Simulation summary

V_O near the a-Al2O3/1L-WSe2 interface (a-Al2O3 side, 1.7 Å from interface 1, site with 3 Al nearest neighbors) was studied in HSE06+D3(BJ) (remark: one site in one model; a metastable level; not converged with the cell's size; a lower structure may be missing; this method missed its lab check), where its trap energy above the valence band of 1L WSe2, +2/+1 transition equals 0.37 eV, its (+2/+1) defect level below E_C of 1L WSe2 equals 1.38 eV, its Fermi level above the amorphous Al2O3 VBM at which charge states +2 and +1 have equal formation energy equals 2.75 eV and its conduction band minimum of amorphous Al2O3 minus the (+2/+1) charge transition level equals 2.68 eV.
a near-interface V_W in a-HfO2/1L WSe2 (3.2 Å from interface 1 on the monolayer WSe2 side, 6-fold Se-coordinated site) was studied in r2SCAN+rVV10 (remark: one site in one model; one charge is only metastable; the defect moves or rebonds away from this site; not converged with the cell's size; the same calculation in HSE06 missed its lab check), where its trap energy above the valence band of 1L WSe2, +3/+2 transition equals -0.31 eV.